DFT results

[PBE] tetragonal FeIr2Ni4Ge (#123): lattice parameter a = 5.138 Å, c-axis length = 3.762 Å, calculated density = 12.50 g/cm^3, mean nearest-neighbor separation = 2.539 Å, shortest Fe nearest-neighbour distance = 2.569 Å, maximum first-shell bond length around iron = 2.586 Å